Crystal & Space group & Case & Theory & Remark & Defect formation enthalpy ΔH$_{f}$ [eV] \\
\hline
BaSnNb2O8 & P-1 & neutral O vacancy (site 2 of 3), 36-atom cell, from the pure elements & BLYP & doubtful: it includes the strain energy of another functional's geometry & 5.70 \\
Ca$_{2}$AgZn$_{4}$Ge$_{3}$ & P$\bar{4}$m2, #115 & neutral Ca vacancy (V$_{Ca}$), 30-atom supercell, referenced to the pure elements & BEEF-vdW & doubtful: it includes the strain energy of another functional's geometry & 2.37 \\
LaYO$_{3}$ (lanthanum yttriate) & P3m1, #156 & neutral La vacancy (V$_{La}$), 30-atom supercell, referenced to the pure elements & r2SCAN meta-GGA & - & 13.57 \\
Mg$_{2}$NbIn & P4/mmm, #123 & neutral antisite Mg on the In sublattice (Mg$_{In}$), 32-atom supercell, referenced to the pure elements & AM05 & doubtful: it includes the strain energy of another functional's geometry & 0.76 \\
ScZnCrO$_{4}$ & Imma, #74 & neutral antisite Zn on the Sc sublattice (Zn$_{Sc}$), 28-atom supercell, referenced to the pure elements & r²SCAN+rVV10 & - & 6.45 \\
LaPdMnGe$_{2}$ & I$\bar{4}$m2, #119 & neutral Pd vacancy (V$_{Pd}$), 25-atom supercell, referenced to the pure elements & BEEF-vdW & doubtful: it includes the strain energy of another functional's geometry & 1.78 \\
InAl$_{4}$P$_{4}$As & R3m, #160 & neutral As vacancy (V$_{As}$), 40-atom supercell, referenced to the pure elements & r2SCAN meta-GGA & - & 4.43 \\
Mg$_{3}$Ni$_{4}$P$_{4}$ & C2/m, #12 & neutral Mg vacancy (V$_{Mg}$) (6-fold site), 33-atom supercell, referenced to the pure elements & PET-OMat-S (machine-learned potential) & - & 1.24 \\
Na$_{8}$Cu$_{5}$O$_{10}$ & Cm, #8 & neutral Na vacancy (V$_{Na}$) (site 4 of 5), 46-atom supercell, referenced to the pure elements & PET-OMat-S (machine-learned potential) & - & 1.48 \\
Ru$_{6}$ZnSi$_{5}$ & C2/m, #12 & neutral antisite Zn on the Ru sublattice (Zn$_{Ru}$) (next to 6 Ru, 6 Si and 2 Zn), 24-atom supercell, referenced to the pure elements & DFT (PBEsol) & - & 2.04 \\
K$_{2}$NaGaI$_{4}$ & P2/m, #10 & neutral antisite Ga on the I sublattice (Ga$_{I}$) (next to 2 Ga, 3 K and 1 Na), 32-atom supercell, referenced to the pure elements & HSE06 hybrid DFT & - & 4.34 \\
PtAu4Ag & Cmc21 & neutral Ag-on-Pt antisite, 36-atom cell, from the pure elements & r²SCAN+SOC & doubtful: it includes the strain energy of another functional's geometry & -0.25 \\
Mg$_{14}$CuAl & P$\bar{6}$m2, #187 & neutral Al interstitial (Al$_{i}$), 48-atom supercell, referenced to the pure elements & AM05 & doubtful: it includes the strain energy of another functional's geometry & 0.40 \\
VMo$_{2}$TaS$_{8}$ & P$\bar{6}$m2, #187 & neutral S vacancy (Vac$_{S}$) (site 4 of 4), 36-atom supercell, referenced to the pure elements & rVV10 & - & 1.34 \\
Ba$_{2}$MgSeO$_{6}$ & Fm$\bar{3}$m, #225 & neutral H in an interstitial position (H$_{i}$), 40-atom supercell, referenced to the pure elements & WC & doubtful: it includes the strain energy of another functional's geometry & -0.18 \\
CoGa$_{2}$Al$_{6}$ & P31m, #157 & neutral antisite Al on the Ga sublattice (Al$_{Ga}$), 54-atom supercell, referenced to the pure elements & DFT (PBEsol) & - & 0.31 \\
RuZnSn4 & I4/mcm & neutral Zn vacancy, 24-atom cell, from the pure elements & DFT (PBEsol) & doubtful & 0.03 \\
Ta$_{3}$Nb$_{2}$Au & P4/mmm, #123 & neutral Au vacancy (V$_{Au}$), 24-atom supercell, referenced to the pure elements & TPSS & doubtful: it includes the strain energy of another functional's geometry & 2.52 \\
MgAu$_{5}$Al & P4/mmm, #123 & neutral Au vacancy (V$_{Au}$) (11-fold site), 28-atom supercell, referenced to the pure elements & DFT (PBEsol) & doubtful & 1.00 \\
SrLaAgSe3 & C2/m & neutral Ag-on-La antisite, 36-atom cell, from the pure elements & DFT (PBEsol) & - & 6.14 \\
Mg$_{3}$Ru$_{2}$Ga$_{3}$ & P$\bar{6}$2m, #189 & neutral Ru vacancy (V$_{Ru}$), 24-atom supercell, referenced to the pure elements & PET-MAD-S 1.6 (machine-learned potential) & - & 0.79 \\
TaIr$_{7}$ & Fm$\bar{3}$m, #225 & neutral H in an interstitial position (H$_{i}$), 32-atom supercell, Ir-rich conditions & r2SCAN meta-GGA & - & 0.90 \\
KCuS & P6$_{3}$/mmc, #194 & neutral antisite S on the Cu sublattice (S$_{Cu}$), 24-atom supercell, referenced to the pure elements & WC & doubtful: it includes the strain energy of another functional's geometry & 0.85 \\
W$_{2}$Ir$_{9}$Pt & P4/mmm, #123 & neutral Ir vacancy (V$_{Ir}$) (site 3 of 4), 48-atom supercell, referenced to the pure elements & DFT (PBEsol) & - & 3.03 \\
ordered Sn$_{0.375}$Ge$_{0.5625}$Si$_{0.0625}$ & Cm, #8 & neutral Ge interstitial (Ge$_{i}$), 32-atom supercell, referenced to the pure elements & HSE06 hybrid DFT & doubtful: it includes the strain energy of another functional's geometry & 2.68 \\
Pd$_{2}$Ni$_{2}$GeSi & P4mm, #99 & neutral Pd vacancy (V$_{Pd}$) (next to 4 Ge, 4 Ni, 4 Pd and 1 Si), 24-atom supercell, referenced to the pure elements & r²SCAN+rVV10 & - & 1.81 \\
MgZn$_{6}$S$_{7}$ & R3m, #160 & neutral Zn vacancy (V$_{Zn}$) (site 3 of 6), 42-atom supercell, referenced to the pure elements & PET-OMat-S (machine-learned potential) & - & 3.81 \\
Y$_{2}$PdGa & Fm$\bar{3}$m, #225 & neutral antisite Pd on the Y sublattice (Pd$_{Y}$), 32-atom supercell, referenced to the pure elements & mBEEF & doubtful: it includes the strain energy of another functional's geometry & 1.03 \\
Ca$_{2}$H$_{3}$Br & P$\bar{3}$m1, #164 & neutral Ca interstitial (Ca$_{i}$), 54-atom supercell, referenced to the pure elements & MS2 & doubtful: it includes the strain energy of another functional's geometry & 5.03 \\
Ba$_{2}$CaSnTe$_{4}$ & P2/m, #10 & neutral Sn vacancy (V$_{Sn}$), 32-atom supercell, referenced to the pure elements & HSE06 hybrid DFT & doubtful: it includes the strain energy of another functional's geometry & 2.59 \\
Hf$_{8}$C$_{3}$N$_{2}$ & C2/m, #12 & neutral Hf vacancy (V$_{Hf}$) (next to 3 C and 1 N), 26-atom supercell, referenced to the pure elements & SCAN+rVV10 & doubtful: it includes the strain energy of another functional's geometry & 5.23 \\
Rh$_{2}$CoAl$_{4}$ & P4/mmm, #123 & neutral antisite Al on the Co sublattice (Al$_{Co}$), 28-atom supercell, referenced to the pure elements & r2SCAN meta-GGA & - & 0.90 \\